First-principles data

* (110)-oriented silicon with hydrogen surface termination outside the reaction site, band of the bend of SiH bonded to Ge and two Si (mixed with the bend of SiH bonded to three Si; 2 modes per cell) beside the reacting site before the step SiH2Cl2(g) → SiH2Cl* + Cl* (at two bonded surface atoms (bare Si and bare Ge)), slab model with a cell area of 1.3 nm²: r2SCAN+rVV10 (remark: not checked against measurements) I_IR per cell (E ⊥ surface) 1.7 km/mol
* antipolar orthorhombic Pbca ZrO2 with cation fractions of 12.5% lanthanum and 6.25% tungsten, fully relaxed Zr26La4W2O64 supercell, one special quasi-random structure: r2SCAN+rVV10 CN_eff(La) 6.9, d_mean(La), bond length 2.388 Å, CN_eff(Zr) 6.6, d_mean(Zr), bond length 2.152 Å, CN_eff(W) 5.8, d_mean(W), bond length 1.943 Å
* amorphous In-Ga-Zn oxide (In:Ga:Zn = 2:3:1), O atom (bonded to 1 In and 2 Ga; 2.72 Å from the defect) at an O vacancy holding two H (charge 0; as two H on metals; the missing O was bonded to 2 In and 2 Ga; nearest metals Ga at 2.2 Å, In at 2.3 Å, In at 2.4 Å, Ga at 2.5 Å and In at 3.4 Å): HSE06 on r2SCAN geometries (remark: such values missed their lab check; a learned potential made the glass) ¹⁷O NMR quadrupolar coupling parameter C_Q -4.70 MHz
* monoclinic hafnium(IV) oxide [P2_1/c, no. 14], (Ti_{Hf}–Mg_{Hf}) defect complex, spin-polarized, total moment 1 μB at charge state -1 and 0 μB at charge state -2: DD-r2SCAN + one-dimensional multiphonon theory with HSE06 coupling (remark: one charge is never the lowest (negative U); the host also self-traps holes; from an extrapolated curve; near or past the s-wave limit, so it only shows fast capture; such values missed their lab check badly, and real capture can be far faster) σ_p(T = 300 K) for direct multiphonon capture of a hole at a defect of charge -2 2.4e-12 cm²